Crystal	Space group	System	Theory	Result	experimental value
SnO	-	atomically thin sheet, biaxial in-plane strain ε = -1.2%	r2SCAN meta-GGA	electron affinity 2.40 eV	-
Ag₂ClBr	Imma	-	GFN1-xTB (tight binding)	computed band gap 1.64 eV	-
Ag₂PdP₂O₇	C2/c	-1% (010) biaxial strain	HSE06@PBE	computed band gap 3.06 eV	-
ScGa₂AlO₆	Cm	at 10 gigapascals	GW (G0W0@PBE)	computed band gap 5.23 eV	-
InAlN2	P3m1	+1% biaxial strain in the (0001) plane	LAK	computed band gap 1.66 eV	Al0.5In0.5N (alloy, wurtzite, P63mc): optical gap 2.56 eV (film, sputtered on sapphire, degenerate n-type 10^20-10^21 cm-3, Burstein-Moss shifted)
Si2CGe	Cm	-	GFN1-xTB (tight binding)	volume 16.2 Å³/atom	-
Li2Pt	P63/mmc	-	optB88-vdW	density of states within about 0.2 eV of the Fermi level 0.142 states/eV per atom	-
CoFe3B4	Pm	-3.6% biaxial strain in the (010) plane	DFT (PBEsol)	magnetic moment 0.37 μB/atom	-